[PBEsol] tetragonal lead(II) titanate (space group P4mm, #99), [110]–[001] shear strain: +4.5% (remark: doubtful: it relaxed to a cell whose proportions differ from the given one's by over 8%): calculated smallest direct gap = 2.408 eV
[r2SCAN] InAl2NAs2 (space group Cm, #8), at 8 GPa: longest distance from N to its first shell of neighbours = 2.184 Å, change in volume = -7.328 %